When BeHg2ZnTe4 [R3m] is calculated with DFT-r2SCAN, the crystal density is 6.726 g/cm3, the ⟨d_NN⟩ is 2.640 Å, the unit cell dimension a is 4.395 Å, the c lattice constant is 43.66 Å and the ⟨d_NN⟩ (Be site, 4-fold coordination) is 2.581 Å.

We ran DFT-PBEsol on WZnAl2 [I-4m2] (external pressure of 15 GPa) and found that its V/N is 13.3 Å3/atom.

We ran MACE-MPA-0 (machine-learned potential) on In3AuSb4 [I-42m] and found that its V/N is 34.5 Å3/atom.

We ran DFT-PBEsol on HfMoN2 [Pnnm] and found that its Debye temperature (elastic) is 604.1 K.